BaAg2SiTeS2Se (P1) by HSE => calculated smallest direct gap 1.405 eV
BeZnSiGeAs4 (C2, no. 5), I-4-ordered by HSE => calculated VBM–CBM gap 1.38 eV